Simulation summary

crystal, system, theory, remark, result
amorphous Ga-Zn oxide (Ga:Zn = 5:1), "Ga atom (with a share of the trapped electrons; neighbours O at 1.86, 1.86 and 1.91 Å; nearest metal Ga at 2.40 Å; 1.43 Å from the defect) at an O vacancy (charge 0; the missing O was bonded to 3 Ga; nearest metals Ga at 1.4 Å, Ga at 1.6 Å, Ga at 2.6 Å, Ga at 3.3 Å and Ga at 3.3 Å)", r²SCAN ΔSCF, not checked against measurements; a learned potential made the glass; includes a lasting rearrangement of the glass, core-level Ga 2p binding-energy shift (relative to its element's mean in the defect-free film) -0.21 eV
amorphous-phase InGaZnO4, "Ga atom (with a share of the trapped electrons; neighbours O at 1.92, 1.93 and 2.00 Å; H at 1.96 Å; nearest metal Ga at 2.49 Å; 1.47 Å from the defect) at an O vacancy holding one H (charge -1; as H on metal; the missing O was bonded to 2 Ga and 1 Zn; nearest metals Ga at 1.5 Å, Ga at 1.5 Å, Zn at 2.0 Å, Zn at 3.8 Å and In at 3.8 Å)", HSE06 ΔSCF on r²SCAN geometries, "not checked against measurements; a learned potential made the glass; metals trap two of the electrons, and in HSE06 such forms are almost never as stable as charge +1; without the cell's charged background, about 0.2 eV higher per unit of positive charge", core-level Ga 2p binding-energy shift (relative to its element's mean in the defect-free film) -0.36 eV
amorphous Ga-Zn oxide (Ga:Zn = 1:2), "Ga atom (with a share of the trapped electrons; neighbours O at 1.89, 1.93 and 1.94 Å; nearest metal Zn at 2.47 Å; 1.49 Å from the defect) at an O vacancy (charge 0; the missing O was bonded to 1 Ga and 2 Zn; nearest metals Ga at 1.5 Å, Zn at 1.5 Å, Zn at 2.1 Å, Ga at 3.2 Å and Zn at 3.4 Å)", LAK ΔSCF on r²SCAN geometries, not checked against measurements; a learned potential made the glass, core-level Ga 2p binding-energy shift (relative to its element's mean in the defect-free film) -0.06 eV
amorphous In-Ga-O with In:Ga = 1:5, nearest metal to an H on metal at interstitial H (charge -1), LAK ΔSCF on r²SCAN geometries, "not checked against measurements; a learned potential made the glass; without the cell's charged background, about 0.2 eV higher per unit of positive charge; some sites include a lasting rearrangement of the glass; most sites probably have a lower form", "core-level Ga 2p binding-energy shift (relative to its element's mean in the defect-free film, mean over 29 sites where that is Ga) -0.30 eV; core-level Ga 2p binding-energy shift (relative to its element's mean in the defect-free film, lowest of 29 sites where that is Ga) -0.65 eV; core-level Ga 2p binding-energy shift (relative to its element's mean in the defect-free film, highest of 29 sites where that is Ga) 0.24 eV; core-level Ga 2p binding-energy shift (relative to its element's mean in the defect-free film, mean over the 14 sites where it's bonded to 3 O and 1 H) -0.26 eV; core-level Ga 2p binding-energy shift (relative to its element's mean in the defect-free film, mean over the 11 sites where it's bonded to 4 O and 1 H) -0.35 eV; core-level Ga 2p binding-energy shift (relative to its element's mean in the defect-free film, mean over the 4 sites where it's bonded to 5 O and 1 H) -0.32 eV"
a-In–Ga–Zn–O with cation ratio In:Ga:Zn = 2:1:2, "Ga atom (neighbours O at 1.82, 1.82, 1.90 and 1.95 Å; nearest metal Ga at 2.79 Å; 1.64 Å from the defect) at an O vacancy (charge +2; the missing O was bonded to 2 In, 1 Ga and 1 Zn; nearest metals Ga at 1.6 Å, Zn at 1.9 Å, In at 2.5 Å, In at 2.7 Å and In at 3.3 Å)", LAK ΔSCF on r²SCAN geometries, "not checked against measurements; a learned potential made the glass; includes a lasting rearrangement of the glass; without the cell's charged background, about 0.2 eV higher per unit of positive charge", core-level Ga 2p binding-energy shift (relative to its element's mean in the defect-free film) 0.58 eV
amorphous InGaZn4O7 capped with amorphous HfO2, Ga atom (bonded to 3 O at 1.92 to 1.99 Å and 1 Hf at 3.13 Å; 1.5 Å from the defect's centre; 0.5 Å into the amorphous InGaZn4O7 from the interface) at an O vacancy (charge 0; 0.6 Å into the amorphous InGaZn4O7 from the interface) in a stack, r²SCAN ΔSCF on HSE06 geometries, atoms' shifts narrowly missed their lab check; one small model of the interface, core-level Ga 2p binding-energy shift (relative to the same atom without the defect) -0.77 eV
a-In–Ga–Zn–O with cation ratio In:Ga:Zn = 2:3:1, "Ga atom (neighbours O at 1.80, 1.81, 1.89 and 1.90 Å; nearest metal Ga at 3.02 Å; 3.24 Å from the defect) at interstitial H (charge +1; as a hydroxyl; nearest metals Ga at 2.6 Å, In at 2.7 Å, In at 2.7 Å, Zn at 3.2 Å and Ga at 3.2 Å)", HSE06 ΔSCF on r²SCAN geometries, "not checked against measurements; a learned potential made the glass; includes a lasting rearrangement of the glass; without the cell's charged background, about 0.2 eV higher per unit of positive charge", core-level Ga 2p binding-energy shift (relative to its element's mean in the defect-free film) 0.67 eV
gallium(III) arsenide, "N substitutional on As paired with a Mg substitutional on Ga (NAs–MgGa), charge -1, atom: Ga with 1 N at 2.02 Å and 3 As at 2.48 to 2.53 Å, 2.0 Å from the defect", PBEsol ΔSCF on r²SCAN geometries, "such values missed their lab check, which had only other elements; one k-point can split like atoms by about 0.3 eV", core-level Ga 2p binding-energy shift (relative to the perfect crystal) -0.01 eV
amorphous InGaZnO4 capped with amorphous HfO2, Ga atom (bonded to 5 O at 1.88 to 2.05 Å; 2.4 Å from the defect's centre; 2.6 Å into the amorphous InGaZnO4 from the interface) at an O vacancy (charge +2; 0.9 Å into the amorphous InGaZnO4 from the interface) in a stack, r²SCAN ΔSCF on HSE06 geometries, atoms' shifts narrowly missed their lab check; one small model of the interface; includes a wider rearrangement of the stack, core-level Ga 2p binding-energy shift (relative to the same atom without the defect) 0.57 eV
amorphous In-Ga-O with In:Ga = 1:1, "Ga atom (neighbours O at 1.84, 1.88 and 1.92 Å; H at 1.55 Å; nearest metal In at 3.02 Å; 1.55 Å from the defect) at interstitial H (charge -1; as H on metal; nearest metals Ga at 1.5 Å, In at 2.3 Å, Ga at 3.2 Å, In at 3.3 Å and Ga at 3.3 Å)", LAK ΔSCF on r²SCAN geometries, "not checked against measurements; a learned potential made the glass; usually not the lowest form at this charge; without the cell's charged background, about 0.2 eV higher per unit of positive charge", core-level Ga 2p binding-energy shift (relative to its element's mean in the defect-free film) -0.02 eV
amorphous Ga-Zn oxide (Ga:Zn = 1:1), "Ga atom (neighbours O at 1.83, 1.85, 1.86 and 1.98 Å; nearest metal Zn at 3.01 Å; 3.7 Å from the defect) at interstitial H (charge +1; as a hydroxyl; nearest metals Ga at 2.4 Å, Zn at 2.4 Å, Ga at 3.0 Å, Zn at 3.1 Å and Zn at 3.5 Å)", r²SCAN ΔSCF, "not checked against measurements; a learned potential made the glass; without the cell's charged background, about 0.2 eV higher per unit of positive charge", core-level Ga 2p binding-energy shift (relative to its element's mean in the defect-free film) 0.27 eV
a-In–Ga–Zn–O with cation ratio In:Ga:Zn = 2:1:3, "Ga atom (neighbours O at 1.81, 1.86, 1.89 and 1.89 Å; nearest metal Zn at 3.06 Å), quenched sample no. 6, free of defects", r²SCAN ΔSCF, not checked against measurements; a learned potential made the glass, core-level Ga 2p binding-energy shift (relative to its element's mean in the defect-free film) 0.33 eV
CuAu-type InGaAs2, "Hg substitutional on Ga (HgGa), In and Ga in alternate (001) planes (the real alloy is mostly random), charge -1, atom: Ga with 4 As at 2.42 to 2.49 Å, 4.2 Å from the defect", PBEsol ΔSCF on r²SCAN geometries, "such values missed their lab check, which had only other elements; one k-point can split like atoms by about 0.3 eV", core-level Ga 2p binding-energy shift (relative to the perfect crystal) -0.26 eV
a-In–Ga–Zn–O with cation ratio In:Ga:Zn = 1:4:1, "Ga atom (with a share of the trapped electrons; neighbours O at 1.91, 1.93, 1.93 and 2.32 Å; nearest metal Ga at 2.59 Å; 1.78 Å from the defect) at an O vacancy (charge 0; the missing O was bonded to 3 Ga and 1 Zn; nearest metals Ga at 1.4 Å, Ga at 1.8 Å, Ga at 2.4 Å, Zn at 2.5 Å and Ga at 3.7 Å)", HSE06 ΔSCF on r²SCAN geometries, not checked against measurements; a learned potential made the glass, core-level Ga 2p binding-energy shift (relative to its element's mean in the defect-free film) -0.83 eV
amorphous-phase Ga2O3, "Ga atom (neighbours O at 1.82, 1.88 and 1.89 Å; H at 1.54 Å; nearest metal Ga at 2.89 Å; 1.54 Å from the defect) at interstitial H (charge -1; as H on metal; nearest metals Ga at 1.5 Å, Ga at 2.5 Å, Ga at 2.8 Å, Ga at 3.0 Å and Ga at 3.2 Å)", r²SCAN ΔSCF, "not checked against measurements; a learned potential made the glass; usually not the lowest form at this charge; includes a lasting rearrangement of the glass; without the cell's charged background, about 0.2 eV higher per unit of positive charge", core-level Ga 2p binding-energy shift (relative to its element's mean in the defect-free film) -0.40 eV
GaN with SiO2 films on its polar faces, Ga atom (bonded to 3 N at 1.87 to 1.89 Å; 3.2 Å from the defect's centre; 1.1 Å into the GaN from the interface at the Ga face (0001) of GaN) at an O vacancy with added H (charge +1; 0.9 Å into the amorphous SiO2 from the interface at the Ga face (0001) of GaN) in a stack, HSE06 ΔSCF, atoms' shifts narrowly missed their lab check; one small model of the interface, core-level Ga 2p binding-energy shift (relative to the mean line inside the GaN without the defect) 1.48 eV
a-In–Ga–Zn–O with cation ratio In:Ga:Zn = 4:1:1, "Ga atom (neighbours O at 1.84, 1.85, 1.85 and 1.88 Å; nearest metal In at 3.06 Å), quenched sample no. 7, free of defects", r²SCAN ΔSCF, not checked against measurements; a learned potential made the glass, core-level Ga 2p binding-energy shift (relative to its element's mean in the defect-free film) 0.13 eV
gallium(III) phosphide, "Li substitutional on Ga (LiGa), charge -2, atom: Ga with 4 P at 2.31 to 2.38 Å, 3.8 Å from the defect", HSE06 ΔSCF on r²SCAN geometries, "such values missed their lab check, which had only other elements; one k-point can split like atoms by about 0.3 eV", core-level Ga 2p binding-energy shift (relative to the perfect crystal) -0.68 eV
amorphous In-Ga-Zn oxide (In:Ga:Zn = 1:2:1), "Ga atom (with a share of the trapped electrons; neighbours O at 1.95, 2.01 and 2.14 Å; nearest metal Zn at 2.51 Å; 1.68 Å from the defect) at an O vacancy (charge 0; the missing O was bonded to 1 In, 1 Ga and 1 Zn; nearest metals Ga at 1.7 Å, Zn at 1.7 Å, In at 2.9 Å, Ga at 3.1 Å and Ga at 3.2 Å)", LAK ΔSCF on r²SCAN geometries, not checked against measurements; a learned potential made the glass; includes a lasting rearrangement of the glass, core-level Ga 2p binding-energy shift (relative to its element's mean in the defect-free film) -0.04 eV
a-In–Ga–Zn–O with cation ratio In:Ga:Zn = 2:1:1, "Ga atom (with a share of the trapped electrons; neighbours O at 1.94, 2.04 and 2.04 Å; H at 1.73 Å; nearest metal In at 2.66 Å; 1.53 Å from the defect) at an O vacancy holding one H (charge -1; as H on metal; the missing O was bonded to 1 In, 1 Ga and 1 Zn; nearest metals Ga at 1.5 Å, In at 1.9 Å, Zn at 2.4 Å, Ga at 3.4 Å and Ga at 3.6 Å)", r²SCAN ΔSCF, "not checked against measurements; a learned potential made the glass; it may ionize in a larger cell; metals trap two of the electrons, and in HSE06 such forms are almost never as stable as charge +1; without the cell's charged background, about 0.2 eV higher per unit of positive charge", core-level Ga 2p binding-energy shift (relative to its element's mean in the defect-free film) -0.44 eV
gallium(III) nitride, "Be substitutional on Ga paired with an As substitutional on N (BeGa–AsN), charge -1, atom: Ga with 3 N at 1.94 to 1.95 Å and 1 As at 2.26 Å, 2.3 Å from the defect", PBEsol ΔSCF on r²SCAN geometries, "such values missed their lab check, which had only other elements", core-level Ga 2p binding-energy shift (relative to the perfect crystal) -0.60 eV
Al2O3 on (0001)-oriented GaN, Ga atom (bonded to 4 N at 1.92 to 2.10 Å; 4.6 Å from the defect's centre; 1.5 Å into the GaN from the interface at the Ga face (0001) of GaN) at a Ga vacancy (charge -3; 6.1 Å into the GaN from the interface at the Ga face (0001) of GaN) in a stack, r²SCAN ΔSCF on HSE06 geometries, atoms' shifts narrowly missed their lab check; one small model of the interface; the glass has partly ordered, core-level Ga 2p binding-energy shift (relative to the mean line inside the GaN without the defect) -0.76 eV
amorphous In3GaZn2O8 capped with amorphous HfO2, Ga atom (bonded to 4 O at 1.85 to 1.87 Å; 3.8 Å from the defect's centre; 3.6 Å into the amorphous In3GaZn2O8 from the interface) at an O vacancy with added 2 H (charge +2; 1.3 Å into the amorphous In3GaZn2O8 from the interface) in a stack, r²SCAN ΔSCF on HSE06 geometries, atoms' shifts narrowly missed their lab check; one small model of the interface, core-level Ga 2p binding-energy shift (relative to the same atom without the defect) 0.65 eV
a-In–Ga–Zn–O with cation ratio In:Ga:Zn = 3:2:1, "Ga atom (with a share of the trapped electrons; neighbours O at 1.88, 1.89 and 1.98 Å; nearest metal Ga at 2.54 Å; 4.27 Å from the defect) at an O vacancy holding one H (charge -1; as H on metal; the missing O was bonded to 2 In and 2 Ga; nearest metals Ga at 1.7 Å, Ga at 1.9 Å, In at 2.9 Å, In at 3.4 Å and In at 3.4 Å)", r²SCAN ΔSCF, "not checked against measurements; a learned potential made the glass; it may ionize in a larger cell; metals trap two of the electrons, and in HSE06 such forms are almost never as stable as charge +1; includes a lasting rearrangement of the glass; without the cell's charged background, about 0.2 eV higher per unit of positive charge", core-level Ga 2p binding-energy shift (relative to its element's mean in the defect-free film) -0.57 eV